| formula | symmetry | observed | theory | result |
|---|---|---|---|---|
| NbTaLi2O6 | R3, rhombohedral | - | HSE06@PBE | computed VBM–CBM gap 5.5 eV |
| zinc-blende GaSb | F-43m, cubic | a = 6.095 Å (298 K), density = 5.6137 g/cm³ (single crystal, 298 K) | GGA-PBEsol | a-axis length 6.112 Å; density 5.571 g/cm^3; average nearest-neighbor distance 2.646 Å; shortest nearest-neighbor distance 2.646 Å |